DFT results

| Crystal | Space group | System | Functional | Remark | Result |
|---|---|---|---|---|---|
| single N atom inserted into amorphous Ti37Al27C36 | - | in one cell, at the highest saddle of the easiest endless path, with nearby atoms Al 1.84, Ti 2.01, Al 2.08, Ti 2.47 Å away, without zero-point energy | RPBE on rescaled r2SCAN geometries | not checked against measurements; for H in metallic glasses such barriers are mostly above the measured ones; a learned potential made the glass | overall activation barrier per atom for permeation from N2 in the gas phase 0.01 eV |
| Heusler ScPd2Sn | - | r2SCAN lattice parameters and atomic positions | r2SCAN + Boltzmann transport with a constant mean free path | not checked against measurements | transverse orbital magnetoresistance Δρ/ρ at Bλ = 100 T nm (averaged over three axes) 1.1 %; transverse orbital magnetoresistance Δρ/ρ at Bλ = 1000 T nm (averaged over three axes) 33 %; longitudinal orbital magnetoresistance Δρ/ρ at Bℓ = 100 T nm, averaged over three axes 0.78 %; longitudinal orbital magnetoresistance Δρ/ρ at Bℓ = 1000 T nm, averaged over three axes 21 % |
| borophosphosilicate glass with three B and two P to 14 Si (modelled as Si28B6P4O75) | - | reaction B-O + HCl → B-Cl + H-O of one molecule with one B-O bond, at one 1.35 Å bond picked for a low product, with the attacked B bonded to 3 O, and the leaving O to 1 B and 1 Si at an angle of 134° to the bond | rev-vdW-DF2 on r2SCAN+rVV10 geometries | the same calculation in r2SCAN+rVV10 missed its lab check on reaction energies; the glass is a bond-switching model; the attacked bond doesn't fully break | ΔEr with respect to the isolated gas molecule and the empty glass host (exothermic if < 0) -0.42 eV |
| CoAl | Pm-3m | F migration by the interstitial mechanism, under 1 bar of F2, as if the solution stayed dilute and no compound formed | RPBE + harmonic transition-state theory on rescaled r2SCAN geometries and vibrations | not checked against measurements; run without spin, though r2SCAN would give the crystal moments | log₁₀ of the permeability Φ (atoms m⁻¹ s⁻¹) at 100 °C -4.5; log₁₀ of the permeability Φ (atoms m⁻¹ s⁻¹) at 400 °C 5.7; log₁₀ of the permeability Φ (atoms m⁻¹ s⁻¹) at 800 °C 10.4 |
| alpha-quartz SiO2 | - | pair made of a C dopant on a Si site and Cu at an interstitial site, lowest-energy structure taken separately for each charge | HSE06 | the supercell may bias an open shell's anisotropy; it may have changed its form; not checked against measurements | ε(+2/+1) − E_VBM at +2% biaxial (001) strain 2.174 eV |
| gaseous Ni(dmap) | - | name: (1-dimethylamino-2-propoxo)nickel | B2GP-PLYP-D3(BJ)//ωB97X-D3(BJ) | not checked against measurements; a ground state's spin is unsure; an electronic state is unsure; spin-contaminated | anion VDE 0.64 eV |
| single adsorbed ruthenium atom on (100)-oriented copper strained 3% in biaxial tension | - | - | transition-state theory on RPBE with r2SCAN+rVV10's prefactor | not checked against measurements; the adatom is metastable, as it's lower once it enters or rearranges the surface; the prefactor is assumed, and may be tenfold off | single-path rate of place exchange between adatom and surface atom at 25 °C 2.7e+06 s⁻¹; single-path rate of place exchange between adatom and surface atom at 100 °C 4.6e+07 s⁻¹; single-path rate of place exchange between adatom and surface atom at 250 °C 1.2e+09 s⁻¹; single-path rate of place exchange between adatom and surface atom at 400 °C 7.1e+09 s⁻¹ |
| amorphous Ta2O5 with one added Ru atom | - | charge state +1, averaged over the lowest-energy site in each cell | r²SCAN | this method missed its lab check; a learned potential made the glass | nearest-neighbour distance from Ru 2.01 angstrom |
| thermal ALD of Mo3Si on Si-terminated Mo3Si(110) using MoCl4, Si2Cl6 and H2 in sequence | - | doses: 10 Pa for 2 s then 100 Pa for 10 s then 100 Pa for 10 s, with 5 s purges | a mean-field microkinetic model on optB88-vdW//rev-vdW-DF2 (worse than guessing on published processes) | this model missed its lab check; a dose's limit may be the assumed depth at some temperatures | minimum ALD-window substrate temperature (50–400 °C scanned) 175 °C; upper edge of the ALD window within the scanned range of 50 to 400 °C 250 °C |
| Mo on S's site beside a vacancy of S across the layer in free-standing monolayer 2H-MoS2 | - | - | HSE06 | not checked against measurements | formation energy of the neutral defect with respect to body-centered cubic molybdenum and α-sulfur 8.00 eV; formation energy of the neutral defect under Mo-rich conditions 5.08 eV; formation energy of the neutral defect under S-rich conditions 10.93 eV |
| amorphous indium gallium zinc oxide with an atomic ratio of In:Ga:Zn = 1:3:2 | - | Zn atom (bonded to 4 O; to 5 O without the defect; 2.31 Å from the defect) at an O vacancy holding one H (charge +1; as H on metal; the missing O was bonded to 1 In, 1 Ga and 2 Zn; nearest metals Ga at 1.7 Å, Zn at 2.1 Å, Zn at 2.3 Å, In at 2.8 Å and Ga at 3.5 Å) | LAK on r2SCAN geometries | such values missed their lab check; a learned potential made the glass | C_Q (e²qQ/h) of ⁶⁷Zn 27.7 MHz |
| the gas-phase abstraction Pt(CH3)3Cp + H → Pt(CH2)(CH3)2Cp + H2 | - | - | ωB97M-V//ωB97X-D3(BJ) | this method missed its lab check on activation energies | enthalpy of activation at 298 K (doublet pathway, from separated reactants) 27.8 kJ/mol |